Task: estimate the r2SCAN result for dibismuth triselenide (Bi₂Se₃) (R3̄, No. 148) (remark: doubtful).
Answer: hole mass (harmonic mean over directions) 0.234 m_e
Experimentally, Bi2Se3 (R-3m) has a hole mass of 0.12 m_e.

Q: What does HLE17 give for BeCd₂MgTe₄ (P3m1, No. 156)?
A: The hole mass (harmonic mean over directions) is 0.447 m_e.

Q: What does r2SCAN give for Al₄As₃In₃P₄ (R3m, No. 160) (at 3 GPa)?
A: The hole mass (harmonic mean over directions) is 0.280 m_e.

Task: estimate the r2SCAN result for Rb2K2AuBr2Cl (P2/m) (remark: doubtful).
Answer: hole mass (harmonic mean over directions) 1.994 m_e

Q: What does OFR2 give for CaF₆Mn (Fm3̄m, No. 225) (remark: doubtful)?
A: The hole mass (harmonic mean over directions) is 5.518 m_e.

Q: What does PBEsol give for lithium hexafluorogermanate (Li₂GeF₆) (P321, No. 150) (remark: doubtful)?
A: The hole mass (harmonic mean over directions) is 5.646 m_e.

Task: estimate the PBEsol+D3 result for Al₆SSe₅ (P3m1, No. 156) (+3% biaxial strain in the (0001) plane).
Answer: hole mass (harmonic mean over directions) 0.527 m_e

Q: What does PBEsol give for ordered Sn₀.₅Ge₀.₅S₂ (P4̄2c, No. 112) (remark: doubtful)?
A: The hole mass (harmonic mean over directions) is 5.389 m_e.

Q: What does PBEsol give for Cs2PbTe2 (Ibam) (-1.2% biaxial strain in the (001) plane) (remark: doubtful)?
A: The hole mass (harmonic mean over directions) is 0.861 m_e.

Task: estimate the r²SCAN+D3(BJ) result for chrysene (C₁₈H₁₂).
Answer: hole mass (harmonic mean over directions) 1.888 m_e

Task: estimate the r²SCAN+D3(BJ) result for C10H20MgO12 (P-1) (at 1.5 GPa) (remark: doubtful).
Answer: hole mass (harmonic mean over directions) 3.871 m_e

Task: estimate the LDA result for CaCdHP (P6₃mc, No. 186) (+1% biaxial strain in the (0001) plane).
Answer: hole mass (harmonic mean over directions) 0.617 m_e

Q: What does r2SCAN give for AlAsSSe3 (P1) (remark: doubtful)?
A: The hole mass (harmonic mean over directions) is 1.153 m_e.

Q: What does r²SCAN+D3(BJ) give for C₅H₅Cl₃Ti (P2₁/m, No. 11) (at 2 GPa) (remark: doubtful)?
A: The hole mass (harmonic mean over directions) is 3.977 m_e.

Q: What does r²SCAN+D3(BJ)-ATM give for C10H8N2S2 (P21/c) (at 3 GPa) (remark: doubtful)?
A: The hole mass (harmonic mean over directions) is 1.298 m_e.

Q: What does r²SCAN+D3(BJ) give for C₁₆H₁₁BrO (P1, No. 1)?
A: The hole mass (harmonic mean over directions) is 2.590 m_e.

Q: What does mBJ give for ordered AlP₀.₂₅As₀.₂₅Sb₀.₅ (Cm, No. 8) (-1.5% uniaxial strain along [001])?
A: The hole mass (harmonic mean over directions) is 0.298 m_e.

Q: What does r²SCAN+rVV10 give for zirconium(IV) molybdate (ZrMo₂O₈) (P3̄m1, No. 164) (+2% uniaxial strain along [11-20]) (remark: doubtful: the cells may differ in a second way, such as a distortion that only some of them made, so their differences needn't come from the stated change)?
A: The hole mass (harmonic mean over directions) is 2.348 m_e.

Task: estimate the TASK result for trilithium nitride (Li₃N) (P6/mmm, No. 191).
Answer: hole mass (harmonic mean over directions) 1.318 m_e

Task: estimate the LDA result for trilithium tantalate (Li₃TaO₄) (Pmn2₁, No. 31) (at 7.5 GPa).
Answer: hole mass (harmonic mean over directions) 2.078 m_e

Q: What does PBEsol give for Cl₆Cs₂NaYb (Fm3̄m, No. 225) (-1.2% biaxial strain in the (001) plane) (remark: doubtful)?
A: The hole mass (harmonic mean over directions) is 1.629 m_e.

Task: estimate the revTPSS result for ordered AlTa₀.₅Nb₀.₅O₄ (Cm, No. 8) (-1% biaxial strain in the (100) plane).
Answer: hole mass (harmonic mean over directions) 2.809 m_e

Q: What does mBJ give for C₄H₇I₂NS₂ (Cc, No. 9) (at 5 GPa) (remark: doubtful)?
A: The hole mass (harmonic mean over directions) is 2.440 m_e.

Q: What does PBEsol give for BaCu₂O₂ (I4₁/amd, No. 141)?
A: The hole mass (harmonic mean over directions) is 0.859 m_e.